Calculated properties

clean InAs(110) surface, reaction P (adatom) + As (top layer) → P (top layer) + As (adatom) (incorporation of an adatom), surface cell area 1.57 nm² | rev-vdW-DF2//r²SCAN+rVV10 (remark: not checked against measurements) | incorporation energy (negative if favorable) -0.02 eV
clean GaSb(110), reaction Bi (adatom) + Sb (top layer) → Bi (top layer) + Sb (adatom) (incorporation of an adatom), 1.58 nm² cell | rev-vdW-DF2//r²SCAN+rVV10 (remark: not checked against measurements) | incorporation energy (negative if favorable) 0.19 eV